Simulation summary

HfMoS5 (space group I4mm, no. 107) by PBE => lowest optical phonon at the zone centre (negative if imaginary) -48.79 cm⁻¹